DFT results

With B3LYP-D4/C-PCM, we obtain for the third transition state in the aqueous cleavage of the B-N bond of B(OH)2-NHSiH3 (a cluster model of SiBN) by acid hydrolysis with H3O⁺ (3 further explicit waters, etchant at 1 mol/L, associative path; at this point: B-N breaks) a r(B–N_leaving) of 2.231 angstrom and a magnitude of the imaginary frequency ν‡ of 192 cm⁻¹.
Calculations on Y on Zr's site next to a vacancy of O in HfZrO4 [Pc] (polar orthorhombic phase, Hf and Zr in alternate (001) planes, charge +1, on the O site with 2 Zr at 2.04 to 2.16 Å and 1 Hf at 2.13 Å, atom: Hf with 6 O at 2.02 to 2.16 Å, 2.4 Å from the defect) with DFT (r2SCAN) yield a Hf Bader charge q (ground state) of 2.60 e and a Δq_Bader(Hf) relative to the pristine bulk of -0.06 e.
Calculations on an O vacancy in amorphous InGaZnO4 of low density (5.53 g/cm³) (168-atom sample no. 8) with r²SCAN + transition-state theory (remark: a learned potential made the glass; not checked against measurements) yield a defect diffusivity at 100 °C in charge state +2, as log10(D in cm²/s) of -18.6, a defect diffusivity at 200 °C in charge state +2, as log10(D in cm²/s) of -15.1, a defect diffusivity at 300 °C in charge state +2, as log10(D in cm²/s) of -12.8 and a defect diffusivity at 400 °C in charge state +2, as log10(D in cm²/s) of -11.2.
With DFT (r2SCAN), we obtain for a 180° ferroelectric domain wall lying in the (21-30) plane of wurtzite LiI (IDB* structure, kink-kink separation 2.5 cells, kink-mediated wall motion using the existing kinks, ε_biax = +3% (⊥ polar axis)) (remark: not checked against measurements) a domain wall formation energy (DWE) of 18.6 mJ/m², a Peierls barrier of the domain wall per unit area of 14.0 mJ/m² and a polarization change across the domain wall of 39.3 μC cm⁻².
With DFT-PBEsol, we obtain for perovskite SrTiO3 with 1 Sn for Ti in 8 formula units (stress-free, space group R3, pseudocubic axes a ≤ b ≤ c, single domain at 0 K and fixed strain) (remark: the same calculation in r2SCAN+rVV10 missed its lab check; the cell is polar, so this may be a frozen ferroelectric's response; omits the quantum motion that keeps real SrTiO3 non-polar) an average static dielectric constant of 117, a static k-value in the a direction of 117, a static relative permittivity along the b axis of 117 and a c-axis static dielectric constant of 117.
With DFT (r2SCAN), we obtain for V_O near an interface of Hf₀.₅Zr₀.₅O₂/SiO₂/Si(001) (0.1 Å into the amorphous SiO2 from interface 3, the second interface of SiO2 with Hf0.5Zr0.5O2, at a site bonded to 2 Hf + 1 Zr) (remark: one site in one model; the same calculation in HSE06 missed its lab check) a defect level (+1/0) above EV of silicon of 0.14 eV.
Calculations on the reaction butanal → C4H7O* + H* (by C-H scission) on bare Ru(0001) (1.01 nm² cell) with optB88-vdW//r²SCAN+rVV10 (remark: r2SCAN+rVV10 missed its lab check on barriers) yield an ETS − EIS, with the adsorbed state as initial state (IS) of 0.22 eV and a ΔE‡ relative to the separated reactants of -1.06 eV.
With DFT (r2SCAN), we obtain for an O atom (bonded to 1 In and 3 Zn; to 2 In and 3 Zn without the defect; 3.92 Å from the defect) at interstitial H (charge +1; as a hydroxyl; nearest metals Zn at 2.4 Å, Zn at 2.5 Å, Zn at 2.6 Å, Zn at 2.6 Å and Zn at 2.7 Å) in amorphous In-Zn mixed oxide with a molar In-to-Zn ratio of 1:5 (remark: such values missed their lab check; a learned potential made the glass; includes a lasting rearrangement of the glass) a ¹⁷O C_Q of 2.25 MHz and an EFG tensor asymmetry of 0.67.
Calculations on a vacancy of As in zinc-blende GaAs [F-43m] (charge +1) with DFT (r2SCAN) (remark: such values missed their lab check, which had only other elements; one k-point can split like atoms by about 0.3 eV) yield an initial-state Ga 2p BE shift vs. the perfect crystal (avg. of 2 atoms, 2.0 Å from defect center) of 0.63 eV, a Ga 2p binding energy shift relative to defect-free bulk in the initial-state approximation (single atom 2.8 Å from the defect centre) of 0.83 eV and a Ga 2p binding energy shift relative to defect-free bulk in the initial-state approximation (single atom 2.9 Å from the defect centre) of 0.89 eV.
Calculations on Si–O scission (cluster: Si(OSiH₃)₂(CH₃)-OSiH₃, model for: low-k SiCOH, etchant: aq. F⁻) (3 extra explicit H2O, [etchant] = 1 M, associative pathway) with r²SCAN-D4/SMD//B3LYP-D4 (remark: this method missed its lab check; the change with temperature is unreliable) yield a log₁₀(k_TST/s⁻¹) per bond (80 °C, [etchant] = 1 M) of 0.0.
Calculations on a Zn atom (neighbours O at 1.87, 1.89 and 1.99 Å; nearest metal Zn at 2.66 Å; 2.62 Å from the defect) at an O vacancy (charge +2; the missing O was bonded to 2 In and 2 Zn; nearest metals In at 2.5 Å, Zn at 2.6 Å, Zn at 2.6 Å, Zn at 2.6 Å and In at 2.7 Å) in amorphous mixed oxide of indium, gallium and zinc in the atomic proportions 5:1:6 with HSE06 ΔSCF on r²SCAN geometries (remark: not checked against measurements; a learned potential made the glass; without the cell's charged background, about 0.2 eV higher per unit of positive charge) yield a ΔEB(Zn 2p) with respect to the pristine-film Zn average of 0.96 eV.
Calculations on polar orthorhombic (Pca21) HfO2 ((101) film at -3% biaxial strain, single domain, axis 1 the long one and 3 along the polarization as counted from fluorite) with DFT (LDA) (remark: not checked against measurements) yield an elastic modulus C44 of 104 GPa, an elastic modulus C55 of 113 GPa and an elastic modulus C66 of 161 GPa.
Calculations on the reaction Hf(NMe2)4 → C8H23HfN4* + H* (by C-H scission, on the surface's metal atoms; Hf(NMe2)4 = tetrakis(dimethylamido)hafnium) at a full inhibitor layer of 3-hexyne (bound by hexyne → C6H9* + ½ H2; 2.8 per nm²) on clean (100) surface of TiN (1.78 nm² of surface per supercell) with r²SCAN+rVV10 (remark: not checked against measurements; from a constrained structure, not a true saddle) yield a ΔE‡ relative to the separated reactants of 0.97 eV and an ETS(inhibited) − ETS(uninhibited), each at its best site of 3.03 eV.
With hybrid DFT (HSE06), we obtain for As on C's site in C [Fd-3m] (net spin 0 μB at charge +1 and 1 μB at charge 0) (remark: such values missed their lab check) a Franck–Condon shift dFC in charge state +1, from the geometry of charge state 0 of 0.15 eV, a Huang-Rhys parameter for charge state +1, from the relaxed geometry of charge state 0 of 2.7, an effective phonon energy ħΩ in charge state +1, along the +1/0 configuration coordinate of 54 meV, a Franck–Condon shift dFC in charge state 0, from the geometry of charge state +1 of 0.08 eV, a Huang-Rhys parameter for charge state 0, from the relaxed geometry of charge state +1 of 2.0 and an effective phonon energy ħΩ in charge state 0, along the +1/0 configuration coordinate of 39 meV.
With r²SCAN+rVV10, we obtain for a C atom (bonded to 3 H and C) of intact adsorbed HNEtMe on amorphous Al2O3 with 7.2 OH per nm² (coverage 0.90 per nm²) (remark: one small patch, and a learned potential made the glass; the surface is metastable, as it has a lower form) a bond length d(C-H) of 1.09 angstrom, a d(C–C) of 1.52 angstrom and a vertical distance above the highest heavy atom of the adsorbate-free surface of 2.2 angstrom.
With PBE0-D3(BJ), we obtain for the gas-phase reaction SiCl3OCH(CH2N(CH3)2)(CH3) → CH3CHCHN(CH3)CH3 + SiCl3OH (remark: not checked against measurements) a ΔrH(298 K) of 51.3 kJ mol⁻¹ and an entropy change of the reaction at 298 K and 1 bar of 210 J/(mol K).